Task: estimate the DFT-r2SCAN result for tetragonal FeAg (space group P4/mmm).
Answer: shear modulus 48 GPa and elastic modulus (E) 128 GPa

Task: estimate the the study of a defect (r²SCAN, against HSE06's band edges) result for Cl_i in rhombohedral NiSi64 (space group R-3m).
Answer: formation energy of the defect with the Fermi level at mid-gap, under growth conditions that favour it 3.98 eV and interstitial formation energy at mid-gap (elemental reference) 2.17 eV

Task: estimate the DFT-r2SCAN result for tetragonal Nb4AlSb2 (space group I4/mcm).
Answer: shear modulus 79 GPa and elastic modulus (E) 196 GPa

Q: What does DFT-r2SCAN give for monoclinic K3La(PO4)2 (space group P21/m)?
A: The elongation ratio of the Wulff shape is 1.08, the flatness of the Wulff polyhedron is 1.61, the area fraction of the dominant facet family in the Wulff shape is 40 %, the mean specific surface energy of the Wulff polyhedron is 0.52 J/m^2, the formation energy of a 5 nm nanoparticle is -2.758 eV/atom and the equilibrium crystal shape (ECS) sphericity Ψ is 0.835.